First-principles data

NiCuAl2 (R3m) was studied in PET-OMAD-S (machine-learned potential), where its bulk modulus equals 119 GPa.
matlockite-type BaFCl (P4/nmm) was studied in r2SCAN, where its calculated smallest direct gap equals 5.956 eV.